Q: What does PET-MAD-S 1.6 (machine-learned potential) give for PdAuCu<sub>3</sub> in C2/c (remark: without LO-TO splitting)?
A: The maximum zone-center phonon frequency (no LO-TO splitting) is 226 cm^-1.

Q: What does GGA-PBEsol give for Li<sub>14</sub>P<sub>2</sub>N<sub>6</sub>O<sub>3</sub> in P-3 ((0001) plane strained biaxially by +2.4%, remaining dimensions unchanged)?
A: The E<sub>strained</sub> − E<sub>unstrained</sub> is 5.749 meV atom⁻¹ and the mean in-plane stress (negative in compression) is 4.687 GPa.

Q: What does MACE-MPA-0 (machine-learned potential) give for ZrRuSi in P-62m (+1.5% axial strain in the [11-20] direction)?
A: The E<sub>strained</sub> − E<sub>unstrained</sub> is 2.334 meV atom⁻¹ and the uniaxial stress (+ tensile, − compressive) is 3.098 GPa.

Task: estimate the PET-OMat-S (machine-learned potential) result for Mg<sub>2</sub>C in Fm-3m (-2% axial strain in the [111] direction).
Answer: E<sub>strained</sub> − E<sub>unstrained</sub> 2.103 meV atom⁻¹ and uniaxial stress (+ tensile, − compressive) -2.578 GPa

Q: What does HSE give for MgLaYAl in P4<sub>2</sub>/mmc?
A: The average DOS within approximately ±0.4 eV of the Fermi level is 0.606 states/eV per atom.

Task: estimate the PBEsol+DMFT result for LaCoGaSi in Cmcm (keeping the LaPtGaSi lattice).
Answer: largest screened d-shell local moment in the paramagnetic phase 0.233 Bohr magnetons, largest instantaneous d-shell moment m<sub>inst</sub> 1.422 Bohr magnetons and effective mass enhancement 1.247

Task: estimate the r²SCAN result for ordered Sc<sub>0.2</sub>In<sub>0.4</sub>Ga<sub>0.4</sub>N in Imm2.
Answer: average volume per atom 13.6 A^3/atom

Q: What does AM05 give for cubic CaSiO<sub>3</sub> perovskite (under 3 GPa)?
A: The harmonic mean of the directional hole effective masses is 0.866 mₑ.